Calculated properties

At the DFT (r2SCAN) level, a Zn atom (bonded to 4 O; 3.85 Å from the defect) at interstitial H (charge +1; as a hydroxyl; nearest metals In at 2.6 Å, Ga at 2.6 Å, In at 3.0 Å, Ga at 3.0 Å and Zn at 3.5 Å) in reduced-density amorphous InGaZnO4 (ρ = 5.53 g cm⁻³) (remark: not checked against measurements; a learned potential made the glass; includes a lasting rearrangement of the glass; without the cell's charged background, about 0.2 eV higher per unit of positive charge; with the core hole its sign may differ) shows an initial-state Zn 1s binding-energy shift (relative to its element's mean in the defect-free film) of -0.10 eV and an initial-state Zn 1s binding-energy shift (relative to the same atom without the defect) of -0.06 eV.
According to DFT (r2SCAN), a Zn atom (bonded to 4 O; 2.51 Å from the defect) at interstitial H (charge +1; as a hydroxyl; nearest metals Zn at 2.5 Å, In at 2.6 Å, Ga at 2.6 Å, In at 2.7 Å and In at 3.0 Å) in In-Ga-Zn oxide (amorphous, 4:1:1 metal atomic ratio) (remark: not checked against measurements; a learned potential made the glass; without the cell's charged background, about 0.2 eV higher per unit of positive charge; with the core hole its sign may differ) has an initial-state Zn 1s binding-energy shift (relative to its element's mean in the defect-free film) of 0.14 eV and an initial-state Zn 1s binding-energy shift (relative to the same atom without the defect) of -0.04 eV.
According to DFT (r2SCAN), a Zn atom (bonded to 4 O; 2.27 Å from the defect) at interstitial H (charge -1; as H on metal; nearest metals Zn at 1.7 Å, Zn at 1.9 Å, Zn at 2.3 Å, Zn at 2.8 Å and Zn at 3.0 Å) in amorphous oxide of Ga and Zn in the atomic ratio 1:1 (remark: not checked against measurements; a learned potential made the glass; usually not the lowest form at this charge; includes a lasting rearrangement of the glass; without the cell's charged background, about 0.2 eV higher per unit of positive charge; with the core hole its sign may differ) has an initial-state Zn 1s binding-energy shift (relative to its element's mean in the defect-free film) of -0.31 eV and an initial-state Zn 1s binding-energy shift (relative to the same atom without the defect) of 0.03 eV.
At the DFT (r2SCAN) level, a Zn atom (bonded to 4 O; 2.92 Å from the defect) at interstitial H (charge -1; as H on metal; nearest metals In at 1.8 Å, Zn at 2.3 Å, Zn at 2.7 Å, Zn at 2.9 Å and Zn at 3.0 Å) in amorphous oxide of In and Zn in the atomic ratio 1:1 (remark: not checked against measurements; a learned potential made the glass; usually not the lowest form at this charge; includes a lasting rearrangement of the glass; without the cell's charged background, about 0.2 eV higher per unit of positive charge; with the core hole its sign may differ) shows an initial-state Zn 1s binding-energy shift (relative to its element's mean in the defect-free film) of 0.15 eV and an initial-state Zn 1s binding-energy shift (relative to the same atom without the defect) of 0.03 eV.